Computed values

Formula; System; Method; Remark; Result
pristine Si(100) in the p(2×2) asymmetric-dimer structure; one impact of a neutral 25 eV C atom, target at 0 K, bombarded at normal incidence, line of incidence 1.79 Å from Si in the surface plane and 0.84 Å from Si 1.4 Å beneath it, depth zero at the highest host atom, negative on the vacuum side; r2SCAN molecular dynamics; one trajectory, not a mean; "potential energy change at 18.4 fs 7.52 eV; potential energy change at 19 fs 7.54 eV; potential energy change at 39.3 fs 5.25 eV; potential energy change at 71.4 fs 10.11 eV; potential energy change at 163.8 fs 15.18 eV; potential energy change at 286.3 fs 11.89 eV"
clean (110) surface of molybdenum; one impact of a neutral 50 eV Ar atom, incidence angle 55° from the surface normal, impact parameters 1.26 and 1.00 Å to two top-layer Mo atoms, slab at 0 K, depth measured from the topmost host atom, positive inward; r2SCAN molecular dynamics; one trajectory, not a mean; "potential energy change at 78.8 fs 11.09 eV; potential energy change at 121.4 fs 11.90 eV; potential energy change at 289.4 fs 4.73 eV"
Si0.5Ge0.5(100)-(2×1), with one H on each dimer atom, then modified (added O: 6.5 per nm²); recoil ejection of SiH from the surface, kick along the outward normal to the group SiH as a whole, which has 3 Si-O bonds to the surface and whose Si lies 1.21 Å below the highest atom, 1.22 nm² cell at 0 K, one trajectory after a recoil of 19.42 eV; r2SCAN molecular dynamics; -; "potential energy change at 4.81 fs 2.56 eV; potential energy change at 9.77 fs 6.69 eV; potential energy change at 16.8 fs 10.49 eV; potential energy change at 25.07 fs 12.26 eV; potential energy change at 47.26 fs 11.62 eV"
pristine Ge(100) in the p(2×2) buckled-dimer reconstruction after an uptake of 1.6 F atoms nm⁻²; recoil ejection of F from the surface, single trajectory, topmost F bonded to 1 surface Ge atom and given 5.173 eV of kinetic energy along the outward normal, 1.28 nm² supercell, T = 0 K; r2SCAN molecular dynamics; -; "potential energy change at 7.8 fs 1.32 eV; potential energy change at 17.3 fs 2.68 eV; potential energy change at 27.1 fs 3.39 eV; potential energy change at 41.23 fs 3.87 eV; potential energy change at 57.56 fs 4.15 eV"
OH-terminated a-InGaZnO₄, reconstructed, with 6.9 Br/nm² substituted for OH; recoil ejection of ZnBr from the surface, kick along the outward normal to the group ZnBr as a whole with ligands that it shared with its neighbours, which has 2 Zn-O, 1 Zn-Br, 1 Br-In and 1 Br-Zn bonds to the surface and whose Zn lies 1.66 Å below the highest atom, 1.16 nm² cell at 0 K, one trajectory after a recoil of 4.775 eV; r2SCAN molecular dynamics; "may be off, as the trajectory didn't conserve energy well; a learned potential made the glass"; "potential energy change at 23.04 fs 0.76 eV; potential energy change at 44.04 fs 1.55 eV; potential energy change at 74.04 fs 2.18 eV; potential energy change at 104.04 fs 2.41 eV; potential energy change at 140.04 fs 2.38 eV; potential energy change at 179.04 fs 2.54 eV"
initially bare monoclinic HfO2(-111), then modified (O replaced by 2 Br: 3.1 per nm²); recoil ejection of HfBr2 from the surface, kick along the outward normal to the group HfBr2 as a whole with ligands that it shared with its neighbours, which has 4 Hf-O and 3 Br-Hf bonds to the surface and whose Hf lies 2.50 Å below the highest atom, 1.31 nm² cell at 0 K, one trajectory after a recoil of 30.62 eV; r2SCAN molecular dynamics; -; "potential energy change at 114 fs 16.70 eV; potential energy change at 137.74 fs 15.90 eV; potential energy change at 168.04 fs 17.44 eV; potential energy change at 197.65 fs 15.99 eV; potential energy change at 233.07 fs 16.60 eV; potential energy change at 271.27 fs 17.52 eV"
a-SiO₂ with 2.1 OSi(CH3)3 and 2.1 OH per nm²; recoil ejection of Si(CH3)3 from the surface, Si(CH₃)₃ launched as a whole with 11.59 eV along the outward normal, its Si having 1 bond to surface O and lying 2.09 Å below the outermost atom, 1.45 nm² surface cell, T = 0 K, single trajectory; r2SCAN molecular dynamics; a learned potential made the glass; "potential energy change at 104.8 fs 8.12 eV; potential energy change at 133.3 fs 8.82 eV"
Si₃N₄ (amorphous, with F and NH, rearranged); one impact of a neutral 25 eV H atom, normal incidence, aim point 0.1 Å from the highest-lying Si, line–atom distances 0.69 Å (F, 0.6 Å above top) and 0.10 Å (Si, 0.8 Å below top), 0 K slab, depth = distance below the highest host atom, negative when above; r2SCAN molecular dynamics; "one trajectory, not a mean; a learned potential made the glass"; potential energy change at 57 fs 1.98 eV
initially clean Cu(111) with 4.6 H atoms added per nm²; recoil ejection of CuH from the surface, outward normal recoil on the CuH moiety as a whole, bridging ligands shared with neighbours included, surface coordination 9 Cu-Cu/1 Cu-H/2 H-Cu, Cu 0.91 Å down from the highest atom, 0.66 nm² surface cell, 0 K, 5.276 eV, one trajectory; r2SCAN molecular dynamics; -; "potential energy change at 13.99 fs 0.28 eV; potential energy change at 27.17 fs 0.78 eV; potential energy change at 40.34 fs 1.45 eV; potential energy change at 57.94 fs 2.44 eV; potential energy change at 75.54 fs 3.40 eV; potential energy change at 102.15 fs 4.20 eV"